DFT results

AgAuSm2Sb4 (P-4m2) by GGA-PBEsol (remark: not the ground state) => volume per atom 24 A^3/atom